Simulation summary

the reactant complex of the gas-phase abstraction Ti(CH3CH(CH3)O)4 + OH → Ti(CH3CH(CH2)O)(CH3CH(CH3)O)3 + H2O, doublet / ωB97X-D3(BJ) / scissile C–H bond distance 1.10 Å / C–H Mayer BO (bond cleaved in the reaction) 0.96 / O–H separation for the bond created by the reaction 3.75 Å / Mayer bond index of the O-H bond that the reaction creates 0.00
the transition state of the gas-phase abstraction Ni(dmap)2 + CH3 → Ni(CH3N(CH3)CHCH(CH3)O)(dmap) + CH4, doublet path; dmap: 1-dimethylamino-2-propoxide / ωB97X-D3(BJ) / breaking C–H bond length 1.31 Å / MBO(C–H) for the breaking bond 0.50 / bond-forming C···H distance 1.40 Å / MBO(C···H) for the bond being formed 0.54